* SiClCH₃* → CH₃* + SiCl* on the Mo/Si-terminated tetragonal MoSi₂(110) surface: harmonic transition-state theory on r2SCAN+rVV10//rev-vdW-DF2 (remark: the same calculation in rev-vdW-DF2 missed its lab check on barriers) decadic logarithm of the forward rate coefficient in s⁻¹ at 200 °C 1.7, decadic logarithm of the forward rate coefficient in s⁻¹ at 300 °C 3.6, decadic logarithm of the forward rate coefficient in s⁻¹ at 400 °C 4.9, common logarithm of the rate constant of the back reaction in s⁻¹ per site, at 300 °C and unit coverages 8.8